LiAsF6 in R-3, at 300 K | r²SCAN | cubic forces at classical thermal displacements percent of harmonic: 15 | four phonon percent of heat carrying phonons scattering: 30 | tunnelling percent of conductivity: 16